Calculated properties

otherwise clean Si0.5Ge0.5(001)-2×1, strained to the lattice of Si (−2.0%), reaction BH* → B* + H* (decomposition of an adsorbed fragment; the group's H moves to a surface Si atom that is two bonds from its site) bridging the two atoms of one dimer (Si and Si), 2.36 nm² cell / r²SCAN+rVV10 (remark: one random arrangement of the alloy) / d(H–Si) at the TS (bond formed) 1.63 Å / TS bond length of the B–H bond that is cleaved 1.97 Å / lower limit of the transition-state imaginary frequency 869 cm⁻¹
chlorine-terminated Si(001)-2×1 surface, reaction GeH4(g) + Cl* → H* + GeH3Cl(g) (exchange with a surface group; the two bonds swap partners) at a surface Si atom, 2.36 nm² cell / r²SCAN+rVV10 / d(H–Si) at the TS (bond formed) 1.58 Å / d(Ge–Cl) at the TS (bond formed) 2.60 Å / TS bond length of the H–Ge bond that is cleaved 1.85 Å / TS bond length of the Si–Cl bond that is cleaved 2.46 Å / lower limit of the transition-state imaginary frequency 296 cm⁻¹
H-precovered 4H-SiC(000$\bar{1}$) surface with bilayer steps, bare only where the reaction needs open sites, reaction H2(g) + Cl* → H* + HCl(g) (exchange with a surface group; the two bonds swap partners) at a surface Si atom at a step's edge, a neighbouring Si bears H, 2.62 nm² cell / r²SCAN+rVV10 / d(H–Si) at the TS (bond formed) 2.10 Å / d(H–Cl) at the TS (bond formed) 1.93 Å / TS bond length of the H–H bond that is cleaved 0.80 Å / TS bond length of the Si–Cl bond that is cleaved 3.56 Å / lower limit of the transition-state imaginary frequency 612 cm⁻¹